At the PBE level, L12 AlNi3 (+1.6% uniaxial strain along [001]) shows a magnetization M of 0.17 μB/atom. As measured, unstrained AlNi3 (Pm-3m) has a saturation moment per atom of 0.0563 μB (magnetization measurement). According to PBE+D3(BJ), MoTaS2Se2 (Pm) has a mean bond length between the Ta site and its 6 nearest neighbours of 2.526 Å.